With r2SCAN+rVV10, we obtain for an Al(100)/c-BN(110) junction (remark: this method failed a lab check: work of separation) a work of separation per unit area of 1.27 J m-2. Calculations on KBeAs [No. 62] with HSE yield a calculated minimum direct energy gap of 2.29 eV and a calculated SOC-corrected band gap of 2.28 eV. Calculations on Fm-3m Pt(100) on Pm-3m TlCl(110), fit 3 with r2SCAN+rVV10 (remark: this method failed a lab check: work of separation) yield a work of separation per unit area of 1.22 J m-2. Calculations on BeZn2P2 [No. 137] with r²SCAN yield a B_0 of 72 GPa.